B2GP-PLYP-D3(BJ)//ωB97X-D3(BJ) predicts that the gas-phase dissociative ionization e⁻ + MoOCl(OH) → MoCl(OH)⁺ + O + 2 e⁻ (remark: not checked against measurements) has a thermochemical reaction threshold ΔE(0 K) of 14.71 eV.
PBE0-D3(BJ)//ωB97X-D3(BJ) gives electron-impact cracking of GeClBr2 gas to GeClBr⁺ + Br + 2e⁻ (remark: not checked against measurements) a thermochemical reaction threshold ΔE(0 K) of 11.33 eV.
r²SCAN-D4//ωB97X-D3(BJ) gives the gas-phase dissociative electron attachment e⁻ + SbOF → SbF + O⁻ (remark: not checked against measurements) a thermochemical reaction threshold ΔE(0 K) of 3.25 eV.
B2GP-PLYP-D3(BJ)//ωB97X-D3(BJ) predicts that the loss of S⁻ from MoSCl on gas-phase electron attachment to leave neutral MoCl (remark: not checked against measurements) has a thermochemical reaction threshold ΔE(0 K) of 2.49 eV.